Calculated properties

Measurements on NdN (Fm-3m) find a formation enthalpy of -73 kcal/mol (NaCl type).
Task: estimate the r2SCAN meta-GGA result for NdN (#225).
Answer: formation energy -1.6 eV per atom

Task: estimate the r2SCAN meta-GGA result for Na8InGa17(N3)8N18 (Pm).
Answer: formation energy -0.3 eV per atom

Task: estimate the r²SCAN+rVV10 result for SrBeI4 (#141).
Answer: formation energy -1.2 eV per atom

Task: estimate the r2SCAN meta-GGA result for BeZn8As6 (#35).
Answer: shear modulus 36 GPa and Young's modulus 93 GPa

Task: estimate the r2SCAN meta-GGA result for CaNbPd6 (#225) (spin-orbit: if heavy).
Answer: resistivity at 300 K of a square wire 8 nm wide in r2SCAN, with any correction for spin-orbit coupling 25.5 μΩ cm

Task: estimate the r2SCAN meta-GGA result for CsAlSi7P2 (#11) (temperature: 300).
Answer: lattice thermal conductivity in its best direction at 300 K by the Boltzmann equation in r2SCAN 17.14 W/(m K), mean lattice thermal conductivity with one isotope of each element at 300 K by the Boltzmann equation in r2SCAN 11.05 W/(m K), share of the heat-carrying phonons' scattering that is by four-phonon collisions at 300 K by the Boltzmann equation in r2SCAN 6.8 %, free path beyond which half of the heat is carried at 300 K by the Boltzmann equation in r2SCAN 24.1 nm, lattice thermal conductivity along a at 300 K by the Boltzmann equation in r2SCAN 13.76 W/(m K) and lattice thermal conductivity along b at 300 K by the Boltzmann equation in r2SCAN 17.14 W/(m K)

Q: What does Boltzmann equation in r²SCAN+rVV10, with Tl's mass set to 23 give for Tl2PdAs4Se8 (#2) (temperature: 300, mass of: Tl, mass: 23.0)?
A: The share of the lattice thermal conductivity that is tunnelling between modes at 300 K by the Boltzmann equation in r2SCAN, with one element's mass changed is 27.97 %, the share of the heat-carrying phonons' scattering that is by four-phonon collisions at 300 K by the Boltzmann equation in r2SCAN, with one element's mass changed is 16.0 %, the free path beyond which half of the heat is carried at 300 K by the Boltzmann equation in r2SCAN, with one element's mass changed is 6.4 nm, the lattice thermal conductivity along a at 300 K by the Boltzmann equation in r2SCAN, with one element's mass changed is 0.82 W/(m K), the lattice thermal conductivity along b at 300 K by the Boltzmann equation in r2SCAN, with one element's mass changed is 0.47 W/(m K) and the lattice thermal conductivity along c at 300 K by the Boltzmann equation in r2SCAN, with one element's mass changed is 0.33 W/(m K).

Task: estimate the r²SCAN0 result for Ca2Hf3O8 (#12).
Answer: calculated least direct gap 7.14 eV, density 6.80 g/cm³ and energy above competing phases 66 meV/atom